Computed values

r²SCAN run on BaMg2Ni9 in R-3m finished: dNN(Ni–Ni) = 2.38 Å, shortest Mg–Ni bond length = 2.78 Å, shortest Ba–Ni bond length = 2.84 Å
r²SCAN+rVV10 run on Ac6MgGe2S14 in P3 finished: shortest Ge–S bond length = 2.18 Å, shortest Mg–S bond length = 2.66 Å, shortest Ac–S bond length = 2.96 Å
r²SCAN+rVV10 run on Fr2YInCl6 in Fm-3m finished: shortest Y–Cl bond length = 2.62 Å, shortest In–Cl bond length = 2.99 Å, shortest Fr–Cl bond length = 3.97 Å
r²SCAN run on BaZn2Al2 in I4/mmm finished: shortest Zn–Al bond length = 2.66 Å, shortest Ba–Zn bond length = 3.39 Å
r²SCAN+rVV10 run on CsRb2K2P4 in C2/m finished: dNN(P–P) = 2.18 Å, shortest K–P bond length = 3.34 Å, shortest Rb–P bond length = 3.43 Å, shortest Cs–P bond length = 3.65 Å
r²SCAN run on V7Ge in I4/mmm finished: dNN(V–V) = 2.55 Å, shortest V–Ge bond length = 2.64 Å
r²SCAN+rVV10 run on CuC8H16S4Br in I4 finished: shortest C–H bond length = 1.09 Å, shortest C–S bond length = 1.81 Å, shortest Cu–Br bond length = 2.47 Å
r²SCAN+rVV10 run on (C6H8N2)(C6I2F4) in P-1 finished: shortest C–H bond length = 1.08 Å, shortest C–N bond length = 1.33 Å, shortest C–F bond length = 1.34 Å, dNN(C–C) = 1.39 Å, shortest C–I bond length = 2.10 Å
r²SCAN run on Fe2CoAl in Pmmm finished: shortest Co–Al bond length = 2.46 Å, dNN(Fe–Fe) = 2.46 Å
r²SCAN+U+rVV10 run on Cs2HgFeBr6 in I4/mmm finished: shortest Fe–Br bond length = 2.52 Å, shortest Hg–Br bond length = 2.52 Å, shortest Cs–Br bond length = 3.91 Å
r²SCAN run on KAlWO5 in C2/c finished: shortest Al–O bond length = 1.78 Å, shortest W–O bond length = 1.91 Å, shortest K–O bond length = 2.51 Å
r²SCAN run on Ra2InO3F in P4/nmm finished: shortest In–O bond length = 2.11 Å, shortest Ra–O bond length = 2.71 Å, shortest In–F bond length = 2.73 Å
r²SCAN run on Hf4TaC5 in I4/m finished: shortest Ta–C bond length = 2.26 Å, shortest Hf–C bond length = 2.30 Å
r²SCAN+U+rVV10 run on MnGe3I8 in R-3m finished: shortest Mn–I bond length = 2.93 Å, shortest Ge–I bond length = 2.99 Å
r²SCAN+rVV10 run on CaEuH2I2 in P4mm finished: shortest Ca–H bond length = 2.37 Å, shortest Eu–H bond length = 2.41 Å, shortest Ca–I bond length = 3.26 Å, shortest Eu–I bond length = 3.30 Å
r²SCAN+rVV10 run on Cs2Pu3S6 in C2/m finished: shortest Pu–S bond length = 2.75 Å, shortest Cs–S bond length = 3.51 Å
r²SCAN+U run on KTi3Si2O(PO4)6 in P-31c finished: shortest P–O bond length = 1.52 Å, shortest Si–O bond length = 1.59 Å, shortest Ti–O bond length = 1.93 Å, shortest K–O bond length = 3.09 Å
r²SCAN run on TaRh6Sn in P4/mmm finished: dNN(Rh–Rh) = 2.71 Å, shortest Ta–Rh bond length = 2.71 Å, shortest Rh–Sn bond length = 2.75 Å
r²SCAN run on SrCaInN in Cmcm finished: shortest Ca–N bond length = 2.41 Å, shortest Sr–N bond length = 2.53 Å, dNN(In–In) = 2.90 Å
r²SCAN run on CaMg2NpO6 in R3 finished: shortest Mg–O bond length = 2.04 Å, shortest Np–O bond length = 2.06 Å, shortest Ca–O bond length = 2.27 Å
r²SCAN+U run on Rb3BaMn2F9 in P-3m1 finished: shortest Mn–F bond length = 2.08 Å, shortest Ba–F bond length = 2.53 Å, shortest Rb–F bond length = 2.87 Å
r²SCAN run on Cu2AuF6 in P-1 finished: shortest Cu–F bond length = 1.90 Å, shortest Au–F bond length = 1.99 Å
r²SCAN run on Sc2Mg2Hf in I4/mmm finished: dNN(Mg–Mg) = 3.10 Å, shortest Sc–Hf bond length = 3.16 Å
r²SCAN+rVV10 run on BaCu2Sb2Se6 in P-1 finished: shortest Cu–Se bond length = 2.38 Å, shortest Sb–Se bond length = 2.62 Å, shortest Ba–Se bond length = 3.25 Å